DFT results

HSE06 predicts that Hf on Al's site next to Si on Al's site in wurtzite AlN [P63mc] (charge +1, spin 1/2, about C1 symmetry, nucleus: Al with 4 N at 1.86 to 1.89 Å, 3.18 Å from the atom with the most spin) (remark: sensitive to the k-mesh; the isotropic part lacks core polarization) has an isotropic ²⁷Al HFCC of 32.7 MHz and a ²⁷Al dipolar hyperfine coupling b (A∥ = a_iso + 2b) of 2.21 MHz.